First-principles data

Task: estimate the r²SCAN result for Cu4O4Ta (space group P1, #1).
Answer: density 7.53 g/cm³, energy above competing phases 63 meV/atom, cohesive energy 5.27 eV/atom and states at Fermi level 0.16 per eV per atom